DFT results

MgC2 (P42/mnm), C 1s core level, reference: graphite, in space group 194 | r²SCAN | binding energy from the valence band top: 281.26 eV | binding energy shift: -3.14 eV | initial state part of the shift: -3.71 eV | screening part of the shift: 0.57 eV
tetragonal LiFe(SeO3)2 (I-42d) | r2SCAN+U and HSE06 | static permittivity: 9
tetragonal ordered Hg0.5Zn0.5S (P-4m2), valence-band holes | HSE06 with spin–orbit coupling | highest power factor over relaxation time (with a coefficient of at least 100 microvolt per K, 600 K): 30 ×10¹⁰ W/(m K² s)
hexagonal Co3Ru (P-6m2) | r²SCAN | bulk modulus: 242 GPa
orthorhombic MgCoPdO4 (Imma) | r2SCAN+U (remark: without LO-TO splitting) | top optical phonon: 627 cm-1
rhombohedral HfNb(PO4)3 (R3c) | r²SCAN | refractive indices for light polarised (across c): 1.768 | refractive indices for light polarised (along c): 1.735
tetragonal MnPd2Au (P4/mmm) | GGA-PBEsol | current weighted mean free path at 300 K: 47 nm | currents spin polarisation towards the majority: 63 %
tetragonal zinc cyanamide (ZnCN2) (I-42d) | r²SCAN | rms displacement along one axis at 298 K (Zn): 0.103 Å | rms displacement along one axis at 298 K (C): 0.100 Å | rms displacement along one axis at 298 K (N): 0.116 Å
SrO2 (Pnma), electrons | HSE06 with spin–orbit coupling | highest power factor over relaxation time (300 K): 14 ×10¹⁰ W/(m K² s) | highest power factor over relaxation time (600 K): 41 ×10¹⁰ W/(m K² s) | highest power factor over relaxation time (900 K): 68 ×10¹⁰ W/(m K² s)
Pr(SO4)Cl (P21/c) | r²SCAN | mean phonon frequency (Pr): 125 cm-1 | mean phonon frequency (S): 691 cm-1 | mean phonon frequency (Cl): 183 cm-1 | mean phonon frequency (O): 507 cm-1
alpha-quartz germanium dioxide (P3_121), valence-band holes | r2SCAN with spin–orbit coupling (remark: The holes are so heavy that they may hop rather than move in bands, which the calculation assumes) | Seebeck coefficient at 300 K (doping 1e+18 per cm³): 840 μV/K | Seebeck coefficient at 300 K (doping 1e+19 per cm³): 641 μV/K | Seebeck coefficient at 300 K (doping 1e+20 per cm³): 443 μV/K | Seebeck coefficient at 300 K (doping 1e+21 per cm³): 243 μV/K
tetragonal ZrPd2Pt5 (I4/mmm) | PBEsol with spin–orbit coupling | resistivity at 300 K (a): 28 μΩ cm | resistivity at 300 K (c): 110 μΩ cm
roquesite (copper indium sulfide) | r²SCAN | electron Frohlich coupling: 0.148 | electron polaron binding: 5.2 meV | electron polaron mass: 0.084 m_e | hole Frohlich coupling: 0.483 | hole polaron binding: 17 meV | mean longitudinal polar phonon: 35 meV
NH4AgWS4 (I-4) | HSE | electronic permittivity: 4.77 | refractive index: 2.18 | birefringence: 0.236 | reflectance below the gap: 0.138 | electronic polarisability: 24.3 Å³ per formula unit
AgNiAlF6 (P-31c) | r2SCAN+U | nearest neighbours (Al–F): 1.82 Å | nearest neighbours (Ni–F): 2.01 Å | nearest neighbours (Ag–F): 2.47 Å
full-Heusler Fe2HfSi | r²SCAN | nearest neighbours (Fe–Hf): 2.53 Å | nearest neighbours (Fe–Si): 2.53 Å